Calculated properties

Neutral antisite titanium on the silicon sublattice (next to 4 Si, 2 Ti and 2 Zr) in ZrTi3Si8 (Amm2, orthorhombic) (36 atoms per supercell, pure elements as reference) was studied in AM05 (remark: doubtful: it includes the strain energy of another functional's geometry), where its defect formation enthalpy ΔHf equals 1.44 eV. Neutral antisite tellurium on the germanium sublattice (site 1 of 2) in ScGe2SbTe5 (P3m1, trigonal) (36 atoms per supercell, pure elements as reference) was studied in SevenNet-l3i5 (machine-learned potential) (remark: doubtful: it includes the strain energy of another functional's geometry), where its defect formation enthalpy ΔHf equals 0.73 eV. Within rev-vdW-DF2, neutral antisite tungsten on the tellurium sublattice (site 2 of 4) in WMoTe4 (P-3m1, trigonal) (36 atoms per supercell, pure elements as reference) (remark: doubtful) is found to have a defect formation enthalpy ΔHf of 4.33 eV. Neutral antisite arsenic on the phosphorus sublattice (site 3 of 3) in GaAl5P3As3 (P3m1, trigonal) (48 atoms per supercell, pure elements as reference) was studied in DFT (PBEsol), where its defect formation enthalpy ΔHf equals 0.27 eV. A neutral Se interstitial in trigonal Se (P3221) (27-atom cell, from the pure elements) was studied in DFT (PBEsol) (remark: doubtful), where its defect formation enthalpy ΔHf equals 2.17 eV. Neutral fluorine in an interstitial position in alpha-LiAlO2 (28 atoms per supercell, pure elements as reference) was studied in SevenNet-l3i5 (machine-learned potential), where its defect formation enthalpy ΔHf equals 1.80 eV. A neutral native sulfur interstitial in W2SSe3 (P3m1, trigonal) (24 atoms per supercell, pure elements as reference) was studied in PBE+D3(BJ), where its defect formation enthalpy ΔHf equals 2.74 eV. Within DFT (PBEsol), neutral antisite phosphorus on the gallium sublattice in GaBP2 (R3m, rhombohedral) (28 atoms per supercell, pure elements as reference) is found to have a defect formation enthalpy ΔHf of 1.29 eV. Within MACE-MPA-0+D3(BJ) (machine-learned potential), neutral antisite arsenic on the antimony sublattice in In2AsSb (P3m1, trigonal) (36 atoms per supercell, pure elements as reference) is found to have a defect formation enthalpy ΔHf of -0.32 eV. A neutral Cd vacancy (next to 3 S and 1 Te) in Cd3SSeTe (P3m1) (36-atom cell, from the pure elements) was studied in SevenNet-l3i5 (machine-learned potential), where its defect formation enthalpy ΔHf equals 2.26 eV. Within DFT (PBE), a neutral Ga vacancy in GaAs (P3m1) (36-atom cell, Ga-rich) (remark: doubtful: it includes the strain energy of another functional's geometry) is found to have a defect formation enthalpy ΔHf of 2.64 eV. Within DFT (PBE), a neutral hafnium vacancy in TiHfCN (R3m, rhombohedral) (64 atoms per supercell, pure elements as reference) (remark: doubtful) is found to have a defect formation enthalpy ΔHf of 5.06 eV. Within DFT (PBE), a neutral antimony vacancy (next to 4 Al) in InAl3Sb4 (Pmm2, orthorhombic) (32 atoms per supercell, pure elements as reference) (remark: doubtful) is found to have a defect formation enthalpy ΔHf of 3.60 eV. Within PET-OMAD-S (machine-learned potential), neutral antisite zinc on the sulfur sublattice (site 2 of 2) in Mg2ZnS3 (Immm, orthorhombic) (30 atoms per supercell, pure elements as reference) is found to have a defect formation enthalpy ΔHf of 4.37 eV. Within DFT (PBEsol), a neutral nitrogen vacancy (site 3 of 4) in Ga3AlN4 (Pm, monoclinic) (32 atoms per supercell, pure elements as reference) is found to have a defect formation enthalpy ΔHf of 4.42 eV. A neutral Br vacancy in Na6O2BrCl (Fm-3m) (40-atom cell, from the pure elements) was studied in DFT (PBE) (remark: doubtful: it includes the strain energy of another functional's geometry), where its defect formation enthalpy ΔHf equals 4.35 eV.